Simulation summary

Al3RhRu2Sc3 (P-62m, No. 189); r²SCAN; unscreened Drude plasma frequency ħω_p 3.21 eV; smallest principal value of unscreened ħω_p 2.97 eV; lowest plasmon energy ħω_pl 14.86 eV; quasi-static Q_LSPR (−ε_1/ε_2) at 633 nm 0.09; absorptance averaged over the solar spectrum in the opaque limit 36 %; luminous transmittance T_lum for a 10 nm thin film 17 %
CuAg4F7 (C2/m, No. 12); r²SCAN; calculated E_g 0.0 eV
NbCuK2Se4 (Fddd, No. 70); r2SCAN+rVV10; bandgap pressure coefficient α_P -14.2 meV/GPa; calculated band gap volume deformation potential 0.31 eV; calculated direct band gap deformation potential ∂E_g,dir/∂ln V 0.02 eV; bulk modulus (K) 21.4 GPa
Fe2WP12 (Pbcn, No. 60); r²SCAN; bulk/shear modulus ratio 1.19; longitudinal wave velocity 8.13 km/s; shear wave velocity 5.11 km/s; mean sound velocity v_m 5.63 km/s; Debye temperature (Θ_D) 689 K; κ_L,min 1.7 W/(m·K)